rhombohedral ZnMn₂C (space group R3m) by r2SCAN (remark: doubtful; without LO-TO splitting) → top zone-centre optical mode 626 cm^-1
tetragonal In₄PAs₂Sb (space group I-42m) by SevenNet-l3i5 (machine-learned potential) (remark: without LO-TO splitting) → top zone-centre optical mode 294 cm^-1
orthorhombic Al₆Co₅Ir (space group Cmmm) by PBEsol (remark: without LO-TO splitting) → top zone-centre optical mode 432 cm^-1
ZrRh3Ge2 (space group P63/mmc) by MACE-MPA-0 (machine-learned potential) (remark: without LO-TO splitting) → top zone-centre optical mode 236 cm^-1
hexagonal Ga₂Pt₄HfY (space group P-6m2) by PBEsol (remark: without LO-TO splitting) → top zone-centre optical mode 215 cm^-1
triclinic Ga₂Au₈Sc (space group P-1) by MACE-MPA-0 (machine-learned potential) (remark: without LO-TO splitting) → top zone-centre optical mode 187 cm^-1
NiSnSb2 (space group P3m1) by PBEsol (remark: without LO-TO splitting) → top zone-centre optical mode 229 cm^-1
VNiGa2 (space group P4/mmm) by MACE-MPA-0 (machine-learned potential) (remark: without LO-TO splitting) → top zone-centre optical mode 202 cm^-1
monoclinic Ni₂Sc₂Si (space group C2/c) by MACE-MPA-0 (machine-learned potential) (remark: without LO-TO splitting) → top zone-centre optical mode 328 cm^-1
orthorhombic ZnHg₃CdSe₅ (space group Imm2) by Stillinger-Weber (force field) (remark: without LO-TO splitting) → top zone-centre optical mode 301 cm^-1
Au8In (space group C2/m) by PET-MAD-S 1.6 (machine-learned potential) (remark: without LO-TO splitting) → top zone-centre optical mode 120 cm^-1
V4GeSiN2 (space group P-6m2) by PET-OMat-S (machine-learned potential) (remark: without LO-TO splitting) → top zone-centre optical mode 574 cm^-1
monoclinic Bi₂STeI₂ (space group Pm) by PET-OMat-S+D3(BJ) (machine-learned potential) (remark: without LO-TO splitting) → top zone-centre optical mode 232 cm^-1
trigonal Mo₂W₃Nb₄ (space group P-3m1) by PBEsol (remark: without LO-TO splitting) → top zone-centre optical mode 250 cm^-1
trigonal IrSF (space group P3m1) by rVV10 (remark: without LO-TO splitting) → top zone-centre optical mode 443 cm^-1
CrTi2ZrN4 (space group R3m) by SevenNet-0 (machine-learned potential) (remark: without LO-TO splitting) → top zone-centre optical mode 598 cm^-1